Calculated properties

formula, space group, case, functional, remark, result
monoclinic HgZr4, C2/m, -, r2SCAN, -, avg. NN distance at the Hg site (10 neighbors) 3.104 Å
cubic Ni3Ru, Pm-3m, -, PBEsol, without LO-TO splitting, top zone-centre optical mode 266 cm⁻¹
TaRhAu, I4mm, -, MACE-MPA-0 (machine-learned potential), -, lowest ω_opt(Γ) (< 0 if imaginary) 112.5 cm⁻¹
orthorhombic Ni2RhCr, F222, under biaxial strain of +1.2% in the (001) plane, r2SCAN, doubtful, lattice parameter a 5.170 Å; unit cell dimension b 5.171 Å; c 7.227 Å; ρ 9.361 g/cm^3; average distance from each atom to its closest neighbor 2.570 Å; distance from chromium to the closest atom in its first coordination shell 2.570 Å
cubic Co3Si, Fm-3m, fixed Ru3Si cell, WC, -, net spin moment 1.11 μB per atom
orthorhombic Ag3BrI2, Imm2, -, PBEsol, -, reciprocal of the direction-averaged inverse hole effective mass 0.400 m_0; polycrystalline shear modulus in the Voigt-Reuss-Hill approximation 5.67 GPa; E_Hill 16.13 GPa; Poisson's ratio (Hill) 0.423; polycrystalline longitudinal elastic wave velocity vl 2.724 km s⁻¹
tetragonal Pd2NpSi2, I4/mmm, under biaxial strain of +2.4% in the (110) plane, PBEsol, not the ground state, atomic volume 16.8 A^3/atom
orthorhombic Sc2FeSi2, Immm, -, HSE06, -, formation energy from the elements -0.51 eV/atom
tetragonal CuSrSF, P4/nmm, -, PBEsol, -, polycrystalline shear modulus in the Voigt-Reuss-Hill approximation 38.33 GPa; E_Hill 98.61 GPa; elastic modulus C11 146.4 GPa; elastic modulus C12 36.39 GPa; elastic modulus C13 55.69 GPa
triclinic C24H22N2O4, P-1, pressure: 1.5 GPa, r²SCAN+D3(BJ), doubtful, reciprocal of the direction-averaged inverse hole effective mass 1.940 m_0
tetragonal Cd2GeO4 (cadmium orthogermanate), I-42d, -, SG4, -, theoretical minimum vertical band gap 1.085 eV
hexagonal CuPdCo4, P-6, fixed Co4NiCu cell, PBEsol, -, average distance from each atom to its closest neighbor 2.430 Å; avg. NN distance at the Pd site (12 neighbors) 2.476 Å
tetragonal CS2 (carbon disulfide), P4_2/mnm, -, rVV10, -, K0 8 GPa
monoclinic CdSr2O2I2, C2/m, -, MACE-MPA-0 (machine-learned potential), -, formation energy from the elements -2.03 eV/atom
Li7NbO6, R3, -, PBEsol, -, electron effective mass 2.47 m_0
trigonal ordered Sb2Se0.5S0.5, P-3m1, -, r2SCAN, doubtful: it includes the strain energy of another functional's geometry, formation energy from the elements -0.08 eV/atom
tetragonal USbS, P4/nmm, -, rVV10+SOC, -, net spin moment 0.73 μB per atom
C49-titanium disilicide, -, -, OFR2, -, "near-Fermi-level density of states (DOS, window half-width ≈ 0.2 eV) 0.259 states/eV per atom"
rhombohedral ZrScP2, R-3m, uniaxial strain ε = -1.2% along [0001], r2SCAN, -, "near-Fermi-level density of states (DOS, window half-width ≈ 0.2 eV) 0.367 states/eV per atom; average vF 6.460 10⁵ m/s; strain-induced change in total energy 1.248 meV/atom; stress along the uniaxial loading direction (positive for tension) -1.734 GPa"
monoclinic ordered Zr0.5Ti0.5Se2, P2/m, -, HSE06+D3(BJ), doubtful: the gap is so narrow that the bands may be crossed or inverted, theoretical bandgap energy 0.07 eV
orthorhombic CoAlSe3, Cmc2_1, -, PBEsol, -, "near-Fermi-level density of states (DOS, window half-width ≈ 0.2 eV) 0.412 states/eV per atom"
cubic Li6LuSe8, Fm-3m, -, PBEsol, -, theoretical bandgap energy 0.00 eV
monoclinic Mo3HfN4, C2/m, uniaxial strain ε = -2% along [001], r2SCAN, -, distance from Hf to its farthest first-shell neighbor 2.240 Å; avg. transverse strain εT 0.454 %
hexagonal SnAgZr, P-62m, -, HSE06, -, lowest ω_opt(Γ) (< 0 if imaginary) -61.62 cm⁻¹